Computed values

| compound | system | functional | remark | binding energy with respect to atomic Se (positive = exothermic binding), q = 0 → 0 [eV] | energy required to remove the Se atom to a free atom, with the Fermi level at the CBM of amorphous InGaZnO4 [eV] |
|---|---|---|---|---|---|
| an O vacancy with added Se near the interface of amorphous Al2O3 on amorphous InGaZnO4 | 0.2 Å into the amorphous InGaZnO4 from interface 1 | HISS | one site in one model; not checked against measurements | 2.26 | 2.26 |